Task: estimate the transition-state theory on r²SCAN+rVV10 result for bis(acetylacetonato)dicarbonylruthenium adsorbed on a full inhibitor layer of acetic acid (bound by AcOH + OH* → C2H3O2* + H2O; 3.4 per nm²), less one molecule per cell, on amorphous SiO₂ with 4.1 OH/nm² (1.45 nm² cell) (remark: not checked against measurements; one patch of a glass that a learned potential made; the slab has a lower form; with estimated vibrations).
Answer: Arrhenius activation energy of molecular desorption (250 °C) 0.88 eV, log10 of the prefactor of molecular desorption in s⁻¹ (250 °C) 18.7, log10 of the rate constant of molecular desorption in s⁻¹ (150 °C) 8.2, log10 of the rate constant of molecular desorption in s⁻¹ (250 °C) 10.3 and log10 of the rate constant of molecular desorption in s⁻¹ (350 °C) 11.6